DFT results

* otherwise chlorine-terminated Ge(001) 2x1 surface, reaction BCl3(g) → BCl2* + Cl* (dissociative adsorption) at the two atoms of one dimer (bare Ge and bare Ge), 2.56 nm² cell: r2SCAN+rVV10 B-Ge bond length of the newly formed bond in the product 2.07 angstrom, Cl-Ge bond length of the newly formed bond in the product 2.17 angstrom